Calculated properties

At the r2SCAN meta-GGA level, hexagonal Ru₃Nb [P6₃/mmc, no. 194] shows an electronic DOS in a window of about ±0.2 eV centered on the Fermi energy of 1.293 states/eV per atom. According to HSE06@PBE, tetragonal PbF₄ [I4/mmm, no. 139] (+1.5% biaxial strain in (001), no Poisson relaxation) has a calculated E_gap of 3.68 eV. According to SevenNet-l3i5 (machine-learned potential), tetragonal Ga₂Ag₂PtPd₃ [I4mm, no. 107] has a bulk modulus K of 141 GPa. According to r2SCAN meta-GGA, tetragonal W₄La₂SiGe₃C₂ [I4mm, no. 107] (+0.8% [110] uniaxial strain) has an average transverse strain of -0.150 %.